DFT results

* cubic NiAl (#221), I interstitial migration, at rest I takes a site of Al and pushes that atom out, under 1 bar each of HI and H2, as if the solution stayed dilute and no compound formed: PBEsol + harmonic transition-state theory on rescaled r2SCAN geometries and vibrations (remark: not checked against measurements; the lowest interstitial has a host atom off its site, which may take a high barrier to reach; the small cell strains the interstitial, raising its energy; the small cell strains the saddle, raising its energy; one saddle of the network is mostly a move of host atoms, with an assumed prefactor; reaching this path from the most stable site may cost more) base-10 logarithm of the permeability in atoms per meter per second at 100 °C -112.2, base-10 logarithm of the permeability in atoms per meter per second at 400 °C -54.5, base-10 logarithm of the permeability in atoms per meter per second at 800 °C -27.8
* alpha-Al2O3 (#167), Zr_Al–Mg_Al pair, charge -1, spin 1/2, about C1 symmetry, nucleus: O with 3 Al at 1.82 to 1.94 Å and 1 Zr at 2.09 Å, 2.09 Å from the atom with the most spin: r2SCAN on HSE06 geometries ¹⁷O quadrupole coupling constant -2.67 MHz, N↑ − N↓ in the atom's Voronoi cell 0.063 electrons